Computed values

Within r²SCAN, a Ga atom (bonded to 5 O and 1 H; to 6 O without the defect; 2.13 Å from the defect) at an O vacancy holding one H (charge +1; as H on metal; the missing O was bonded to 3 Ga; nearest metals Ga at 2.0 Å, Ga at 2.1 Å, Ga at 2.2 Å, In at 3.5 Å and In at 3.7 Å) in amorphous In-Ga oxide (In:Ga = 1:5) (remark: such values missed their lab check; a learned potential made the glass; the sign means little, as η is near 1) is found to have a NQCC C_Q for Ga-71 of -12.2 MHz and a η (EFG) of 0.95.

A Ga atom (bonded to 5 O at 1.89 to 2.18 Å) in amorphous Ga-Zn oxide (Ga:Zn = 5:1) (defect-free, quenched sample 5) was studied in LAK on r2SCAN geometries (remark: such values missed their lab check; a learned potential made the glass), where its NQCC C_Q for Ga-71 equals 12.7 MHz.